Compound, Symmetry, Theory, Electronic DOS in a window of about ±0.2 eV centered on the Fermi energy [states/eV per atom]
Mg3Ga, P-6m2, DFT-LDA, 0.379